DFT results

LAK on r²SCAN geometries predicts that an O atom (bonded to 1 Ga and 2 Zn; 3.80 Å from the defect) at interstitial H (charge +1; as a hydroxyl; nearest metals In at 2.5 Å, In at 2.5 Å, Zn at 2.6 Å, In at 2.7 Å and In at 2.7 Å) in amorphous InGaZnO4 of low density (4.75 g/cm³) (remark: such values missed their lab check; a learned potential made the glass) has a quadrupole coupling C_Q of ¹⁷O of 4.02 MHz.